{"compound": "InP", "system": "defect pair of indium-site silicon and an indium vacancy, charge -2, Cs symmetry, local vibrational mode: the 2nd highest of 6 found about its light atoms", "method": "RPBE at r2SCAN's lattice", "remark": "further local modes may be missing", "ω_harm (64-site cell, 1 k-point) [1/cm]": 397}
{"compound": "aqueous-phase [Co(C6H5O2)(H2O)4]+", "system": "octahedral, quartet, ligand bound by 1 phenolic O and 1 phenolic OH, protonated at coordinated phenolic O; ligand, in any protonation state: catecholate", "method": "B3LYP-D4/C-PCM with no outer waters", "highest ν_harm [1/cm]": 3830}
{"compound": "Ru(0001) (clean surface)", "system": "reaction Ru(chd)(CO)3 → C9H7O3Ru* + H* (by C-H scission; Ru(chd)(CO)3 = tricarbonyl(1,3-cyclohexadiene)ruthenium) at a full inhibitor layer of 3-hexyne (bound by hexyne → C6H9* + ½ H2; 3.2 per nm²), less one molecule per cell,, cell footprint 1.57 nm²", "method": "r2SCAN+rVV10", "remark": "not checked against measurements; a product has no bond to the surface, and might desorb", "adsorbed-product state energy with respect to the isolated reactants [eV]": 0.39}
{"compound": "Te-doped polar orthorhombic ZrO2 (Pca2₁) with Te on 12.5% of cation sites", "system": "zero stress, single Zr28Te4O64 SQS, homogeneous polarization switching via the tetragonal phase", "method": "r2SCAN", "remark": "not checked against measurements; the tetragonal structure is distorted", "transition-state energy for polarization switching, relative to the initial polar state [meV per formula unit]": 101.7, "energy offset of the reversed-polarization state from the starting state, without dopant migration [meV per formula unit]": 1.4, "half the switched polarization along c [μC cm⁻²]": 42.0}
{"compound": "amorphous Si36O75H6 cell representing SiO2 with one OH per six silicon atoms", "system": "one N2 molecule, transition state at a single cell's bottleneck: centre to nearest atom of the empty glass 2.01 Å, ring composition 7 Si and 7 O, shortest guest–glass separation N···O 2.50 Å", "method": "r2SCAN+rVV10", "remark": "the glass is a bond-switching model", "Bader charge q_mol of the molecule [e]": -0.01, "molecular bond length d [Å]": 1.111, "maximum displacement magnitude among the glass matrix atoms [Å]": 0.69, "distortion energy of the glass matrix [eV]": 0.53}
{"compound": "dissociation of adsorbed cyclo[CH(SiI3)CHCHCHCH] into adsorbed Cp and adsorbed SiI3 on Si-terminated C54-TiSi2(111)", "method": "RPBE//rev-vdW-DF2", "remark": "a lower path, on which other bonds change too, may exist", "transition-state energy relative to the gas-phase reactant [eV]": 1.34}
{"compound": "short-circuited Au/BaTiO3/Au heterostructure (tetragonal P4mm film, all layers (001)-oriented)", "system": "16 cation planes thick, ending in TiO2 below and BaO above, fcc Au strained to fit the film, abrupt single-domain model, polarized toward the top interface", "method": "PBEsol on r2SCAN+rVV10 geometries", "remark": "not checked against measurements; sensitive to the k-mesh; a band edge is near the Fermi level in r2SCAN+rVV10, so carriers may spill into the film", "electric field in the film perpendicular to the interfaces (positive in the polarisation direction) [MV/cm]": 0.5}
{"compound": "adsorbate-free Co(0001) surface", "system": "ordered monolayer of the thiol C8H18S (R-SH → RS* + ½ H2, R = octyl), 5.44 molecules/nm², 2 per cell", "method": "rev-vdW-DF2", "remark": "this kind of calculation missed its lab check", "SAM thickness (uncoated surface's top atom to molecules' top atom, H atoms excluded) [Å]": 11.3}
{"compound": "CaRh2Ge2", "space_group": "I4/mmm", "system": "(111) single crystal, in-plane transport perpendicular to [1-10], fully diffuse surface scattering (p = 0)", "method": "r2SCAN + a Boltzmann size-effect model", "remark": "not checked against measurements; its bulk resistivity comes from a calculation that missed its lab check", "thin-film resistivity at 295 K and 5 nm thickness [μΩ cm]": 20.7, "thin-film resistivity at 295 K and 10 nm thickness [μΩ cm]": 15.3, "thin-film resistivity at 295 K and 20 nm thickness [μΩ cm]": 12.3}
{"compound": "MgO", "system": "magnesium-site gold, defect charge +1, spin moment 2 μB, phonon-electron scattering not included", "method": "r2SCAN + T-matrix and Boltzmann transport", "remark": "this method missed its lab check on dopants that give free carriers; the defect's scattering is probably a little low; leaves out scattering by the defect's spin or reorientation", "lattice thermal conductivity (LTC) with 1 × 10^17 defects/cm^3 at T = 300 K [W/mK]": 53.7, "κL at 300 K with 1 × 10¹⁸ defects/cm³ [W/mK]": 53.3, "lattice thermal conductivity at 300 K for a defect concentration of 1 × 10¹⁹ cm⁻³ [W/mK]": 50.2, "κ_latt(300 K) at a defect concentration of 1×10²⁰ cm⁻³ [W/mK]": 37.1, "lattice thermal conductivity κL (300 K, 1e21 defects/cm³) [W/mK]": 14.6}
{"compound": "InGaZnO4 in a low-density amorphous state at 4.75 g/cm³", "system": "Ga atom (neighbours O at 1.81, 1.81 and 1.85 Å; H at 1.65 Å; nearest metal In at 2.95 Å; 1.65 Å from the defect) at an O vacancy holding one H (charge -1; as H on metal; the missing O was bonded to 2 In and 1 Ga; nearest metals Ga at 1.9 Å, In at 2.0 Å, In at 3.1 Å, Zn at 3.1 Å and In at 3.8 Å)", "method": "r2SCAN", "remark": "such values missed their lab check; a learned potential made the glass; it may ionize in a larger cell; metals trap two of the electrons, and in HSE06 such forms are almost never as stable as charge +1", "⁷¹Ga quadrupole coupling C_Q (eQV_zz/h) [MHz]": 13.1, "asymmetry parameter of the nuclear quadrupole interaction": 0.23}
{"compound": "substitutional N on the O site plus added F near the a-SiO2/a-InGaZnO4 heterointerface (interface model 2)", "system": "d_int = 6.4 Å (in a-InGaZnO4, from interface #1)", "method": "TASK", "remark": "one site in one model; a metastable level in HSE06; the glass itself may hold the carrier; its depth differs with its charge; the same calculation in HSE06 missed its lab check", "defect level (-1/-2) above EV of a-InGaZnO4 [eV]": 0.04}
{"compound": "the reaction Ni(tmeda)Cl2* + AlI3* → Ni(tmeda)Cl* + AlClI3* on Al/Ni-terminated NiAl(110)", "system": "tmeda: tetramethylethylenediamine", "method": "optB88-vdW//rev-vdW-DF2", "remark": "the same calculation in rev-vdW-DF2 missed its lab check; the saddle is mainly another motion than the bond's breaking; further bonds break past the saddle; the top lies below the separated reactants or products", "energy barrier measured from the isolated adsorbed reactants [eV]": -0.07}
{"compound": "the gas-phase ion-pair formation e⁻ + HfMe(NMe2) → Hf(NMe2)⁺ + CH3⁻ + e⁻", "method": "ωB97M-V//ωB97X-D3(BJ)", "remark": "not checked against measurements; the spin-orbit correction may lower a closed shell slightly too much", "0 K thermochemical threshold energy [eV]": 8.87}
{"compound": "amorphous Si3N4 with 4.3 NH2 and 4.3 NH per nm²", "system": "reaction [C5H7O2]* + Ru(tmm)(CO)3 → [C5H7O2]Ru(tmm)(CO)2* + CO (Ru(tmm)(CO)3 = tricarbonyl(trimethylenemethane)ruthenium) at a full inhibitor layer of acetylacetone (enol) (bound by Hacac + NH2* → C5H7O2* + NH3; 3.4 per nm²), 1.16 nm² cell, gas at 10 Pa", "method": "transition-state theory on HSE06-D3(BJ)//r2SCAN+rVV10", "remark": "not checked against measurements; its edge-sharing tetrahedra may be unusually reactive; one patch of a glass that a learned potential made; the slab has a lower form; with estimated vibrations", "Arrhenius-form activation energy for release of the gaseous product from the surface at 250 °C [eV]": 0.12, "log10(k_des/s⁻¹) of the gaseous product at 250 °C": 12.5}
{"compound": "3C-SiC (F-43m) with Ge on 0.926% of the Si sites (4.5×10²⁰ cm⁻³)", "system": "periodic array of neutral dopants, at the undoped r2SCAN lattice, no spin-orbit coupling", "method": "r2SCAN", "remark": "not checked against measurements", "number of free carriers per dopant atom in the host bands": 0.00}
{"compound": "an isolated pair of neutral B and Se atoms", "system": "lowest electronic state found, the interaction energy over the bare nuclei's repulsion", "method": "scalar-relativistic r2SCAN", "remark": "not checked against measurements", "screening function φ(0.35 Å)": 0.145, "screening function φ(0.4 Å)": 0.119, "screening function φ(0.45 Å)": 0.0959, "screening function φ(0.5 Å)": 0.0778, "screening function φ(0.6 Å)": 0.0526, "screening function φ(0.7 Å)": 0.0371}
{"compound": "the gas-phase protolysis TaI5 + HCOOH → Ta(HCOO)I4 + HI", "method": "CCSD(T)//ωB97X-D3(BJ)", "remark": "the same calculation in ωB97M-V missed its lab check on transition metals' reaction enthalpies", "ΔH_rxn at 298 K [kJ/mol]": -28.6}
{"compound": "dissociation of gaseous GaBr3(CO)⁺ into GaBr2(CO) and Br⁺", "method": "ωB97M-V//ωB97X-D3(BJ)", "remark": "not checked against measurements", "dissociation energy (T = 0 K) [eV]": 5.24}
{"compound": "regular network Zn-O bond near the interface of a-InGaZn4O7 with an a-Al2O3 overlayer", "system": "0.1 Å into the amorphous InGaZn4O7 from interface 2, total charge 0, reaction: Zn-O + H2 → Zn-H + H-O", "method": "RPBE + transition-state theory with a kT/h prefactor", "remark": "one path at one site in one model; not checked against measurements", "log10 of the ZPE-corrected forward rate constant in s⁻¹ at 125 °C": 1.9, "log10 of the ZPE-corrected forward rate constant in s⁻¹ at 400 °C": 6.6, "zero-point-corrected log10 of the reverse reaction rate in s⁻¹ at 125 °C": 2.5, "zero-point-corrected log10 of the reverse reaction rate in s⁻¹ at 400 °C": 7.0}
{"compound": "Au", "space_group": "Fm-3m", "system": "argon substitutional", "method": "RPBE + defect scattering theory", "residual resistivity per atomic percent in the dilute limit [μΩ cm per at.%]": 4.96}
{"compound": "SiH2 adsorption complex on clean W(110)", "system": "molecular adsorption, coverage 0.88 nm⁻²", "method": "RPBE", "remark": "at best metastable, as a reacted form is lower in r2SCAN+rVV10", "shortest adsorbate–surface Si–W distance [Å]": 2.48}
{"compound": "gaseous ZrF4(OH2)", "system": "name: aquatetrafluorozirconium", "method": "ωB97M-V without VV10//ωB97X-D3(BJ)", "permanent electric dipole moment [D]": 4.72}
{"compound": "the antiphase boundary on (0 1 1) with displacement vector 1/2[1 0 0] in fluorite PtAl2", "method": "PBEsol + Landauer transport", "remark": "the same calculation in r2SCAN missed its lab check on pure metals' clean boundaries", "specific resistance [fΩ m²]": 0.800, "1 − T̄ (T̄ = mean electron transmission probability) [%]": 41.8, "G/A (Landauer) [×10¹⁵ S/m²]": 0.5222}